Calculations on a surface Mo atom (bonded to H and 10 Mo, and to Si of the adsorbate; level with the adsorbate-free surface's top heavy atom; one of 2 alike) beside reacted SiH3 (split into SiH (on Mo) and 2 × H (on Mo)) on clean Mo(110) surface (adsorption density 0.89 nm⁻²) with RPBE ΔSCF on r2SCAN+rVV10 geometries (remark: its lab check passed, but had no case like this; other products may be lower) yield a Mo 3d5/2 binding energy (referenced to the Fermi level, calibrated to one measured line) of 227.68 eV and a ΔBE(Mo 3d5/2) vs. the substrate peak of -0.21 eV.